formula, case, functional, remark, result
"substitutional B on the Si sublattice with added H, close to the interface of SiO2 on Si(001) (model 2)", "Si side of interface 1, d = 8.0 Å", HSE06, one site in one model; not checked against measurements, passivation energy relative to H2 molecules (negative if exothermic) with the Fermi level at Si midgap 0.55 eV
Ga vacancy with added H near the interface of Al2O3 on GaN(0001), "3.4 Å inside GaN from interface 1, Al2O3/GaN on the (0001) Ga face", HISS, one site in one model; the defect moves or rebonds away from this site; includes a wider rearrangement of the stack; not checked against measurements, "energy of reaction for passivation, with the atomic chemical potential fixed by H2 molecules and EF at the centre of the GaN band gap (negative if energy is released) -2.16 eV"